Computed values

Within DFT (PBEsol), a neutral Zn vacancy in Zn2GaAl3O8 in R-3m (28-atom cell) is found to have an average outward breathing displacement of the defect's nearest neighbours of 0.086 Å and a maximum atomic displacement in the host lattice of 0.109 Å.
Within DFT (PBEsol), a neutral scandium monovacancy in ScAlN2 in No. 12 (32-atom cell) is found to have an average outward breathing displacement of the defect's nearest neighbours of 0.092 Å and a maximum atomic displacement in the host lattice of 0.124 Å.
A neutral tungsten monovacancy in WRuSi in No. 157 (27-atom cell) was studied in DFT (r2SCAN), where its average outward breathing displacement of the defect's nearest neighbours equals -0.008 Å and its maximum atomic displacement in the host lattice equals 0.296 Å.
A neutral hydrogen monovacancy (4-fold site) in orthorhombic calcium dihydride (24-atom cell) was studied in DFT (PBEsol), where its average outward breathing displacement of the defect's nearest neighbours equals 0.023 Å and its maximum atomic displacement in the host lattice equals 0.056 Å.
A neutral cadmium monovacancy in PbCdBr4 in No. 10 (24-atom cell) was studied in rev-vdW-DF2, where its average outward breathing displacement of the defect's nearest neighbours equals 0.144 Å and its maximum atomic displacement in the host lattice equals 0.200 Å.
A neutral selenium monovacancy (next to 3 Nb) in NbMoS2Se2 in No. 156 (24-atom cell) was studied in r2SCAN+D3(BJ), where its average outward breathing displacement of the defect's nearest neighbours equals 0.146 Å and its maximum atomic displacement in the host lattice equals 0.375 Å.
Within DFT (PBE), a neutral Au vacancy (site 1 of 3) in BaTaAu4Al4 in P4mm (30-atom cell) is found to have an average outward breathing displacement of the defect's nearest neighbours of -0.550 Å and a maximum atomic displacement in the host lattice of 1.015 Å.
A neutral Ga vacancy in chalcopyrite AgGaS2 in I-42d (32-atom cell) was studied in DFT (PBE), where its average outward breathing displacement of the defect's nearest neighbours equals -0.029 Å and its maximum atomic displacement in the host lattice equals 0.234 Å.
Within DFT (r2SCAN), neutral antisite arsenic on the indium sublattice in CuPt-ordered InGaAs2 (28-atom cell) is found to have an average outward breathing displacement of the defect's nearest neighbours of -0.019 Å and a maximum atomic displacement in the host lattice of 0.103 Å.
Neutral antisite zinc on the cadmium sublattice (site 1 of 2) in MgCd2ZnO4 in No. 6 (32-atom cell) was studied in DFT (r2SCAN), where its average outward breathing displacement of the defect's nearest neighbours equals -0.186 Å and its maximum atomic displacement in the host lattice equals 0.228 Å.
A neutral Al vacancy in Nb2AlC MAX phase in P63/mmc (32-atom cell) was studied in DFT (PBE), where its average outward breathing displacement of the defect's nearest neighbours equals -0.013 Å and its maximum atomic displacement in the host lattice equals 0.074 Å.
Neutral antisite ruthenium on the iridium sublattice (site 2 of 2) in TiRuIr2O8 in No. 47 (24-atom cell) was studied in DFT (PBE), where its average outward breathing displacement of the defect's nearest neighbours equals -0.006 Å and its maximum atomic displacement in the host lattice equals 0.022 Å.
Within DFT (PBEsol), a neutral nitrogen monovacancy (site 2 of 2) in beta-trigermanium tetranitride (28-atom cell) is found to have an average outward breathing displacement of the defect's nearest neighbours of -0.089 Å and a maximum atomic displacement in the host lattice of 0.109 Å.
A neutral germanium monovacancy (site 3 of 9) in Ge3Si in No. 8 (36-atom cell) was studied in DFT (PBE), where its average outward breathing displacement of the defect's nearest neighbours equals -0.210 Å and its maximum atomic displacement in the host lattice equals 0.366 Å.
Neutral antisite aluminum on the gallium sublattice (site 3 of 4) in Ga2AlP3 in No. 156 (48-atom cell) was studied in DFT (PBEsol), where its average outward breathing displacement of the defect's nearest neighbours equals 0.004 Å and its maximum atomic displacement in the host lattice equals 0.008 Å.
A neutral magnesium monovacancy in B3 magnesium telluride (32-atom cell) was studied in DFT (PBE), where its average outward breathing displacement of the defect's nearest neighbours equals -0.163 Å and its maximum atomic displacement in the host lattice equals 0.163 Å.